Crystal	Symmetry	System	Theory	Remark	Mean bond-length relaxation (d_relaxed − d_ideal)/d_ideal from the ideal cut [%]	Largest center-to-center distance between atoms across the nanowire [Å]
tetragonal Os2Al3	I4/mmm, #139	free-standing 1.06 nm diameter [100] nanowire, 20 atoms per unit cell, composition Al12Os8	DFT (r2SCAN)	magnetic here, unlike the bulk, perhaps spuriously	-0.9	9.7